First-principles data

Within r²SCAN+DMFT at 600 K with a fixed double counting, Co8Pt in I4/mmm (remark: with mostly assumed scattering) is found to have a paramagnet's electronic thermal conductivity at 600 K by DMFT of 56.3 W/(m K).